{"compound": "AmAtO", "space_group": "P4/nmm", "method": "r2SCAN+rVV10", "nearest neighbours (Am–O) [Å]": 2.33, "nearest neighbours (Am–At) [Å]": 3.48}
{"compound": "Br₄LaNa", "space_group": "P2/c", "method": "r2SCAN+rVV10", "nearest neighbours (La–Br) [Å]": 2.86, "nearest neighbours (Na–Br) [Å]": 2.89}
{"compound": "Br₂CaO", "space_group": "Cm", "method": "r2SCAN", "nearest neighbours (O–Br) [Å]": 1.88, "nearest neighbours (Ca–O) [Å]": 2.37, "nearest neighbours (Ca–Br) [Å]": 2.93}
{"compound": "CuGaO₄Pt", "space_group": "Imma", "method": "r2SCAN+U", "nearest neighbours (Ga–O) [Å]": 1.99, "nearest neighbours (Pt–O) [Å]": 2.04, "nearest neighbours (Cu–O) [Å]": 2.05}
{"compound": "CaCu₄Ga₂Zn", "space_group": "R3̄m", "method": "r2SCAN", "nearest neighbours (Cu–Zn) [Å]": 2.35, "nearest neighbours (Cu–Ga) [Å]": 2.41, "nearest neighbours (Ca–Cu) [Å]": 3.06}
{"compound": "HfIr₂Rh", "space_group": "P4/mmm", "method": "r2SCAN", "nearest neighbours (Hf–Rh) [Å]": 2.78, "nearest neighbours (Ir–Ir) [Å]": 2.78}
{"compound": "Cs₃Se₆Sm₂Tb", "space_group": "C2/m", "method": "r2SCAN+rVV10", "nearest neighbours (Tb–Se) [Å]": 2.90, "nearest neighbours (Sm–Se) [Å]": 2.94, "nearest neighbours (Cs–Se) [Å]": 3.56}
{"compound": "LiLaF4", "space_group": "I41/a", "method": "r2SCAN", "nearest neighbours (Li–F) [Å]": 1.89, "nearest neighbours (La–F) [Å]": 2.40}
{"compound": "La2PdPt3In2", "space_group": "P3m1", "method": "r2SCAN", "nearest neighbours (Pt–In) [Å]": 2.76, "nearest neighbours (Pd–In) [Å]": 2.79, "nearest neighbours (La–Pt) [Å]": 3.07}
{"compound": "Al₄CrLa", "space_group": "Pmma", "method": "r2SCAN", "nearest neighbours (Cr–Al) [Å]": 2.45, "nearest neighbours (La–Cr) [Å]": 2.95}
{"compound": "Ir2AuZn3", "space_group": "Cmmm", "method": "r2SCAN", "nearest neighbours (Ir–Zn) [Å]": 2.59, "nearest neighbours (Au–Zn) [Å]": 2.63}
{"compound": "BePo", "space_group": "P6₃mc", "method": "r2SCAN+rVV10", "nearest neighbours (Be–Po) [Å]": 2.53}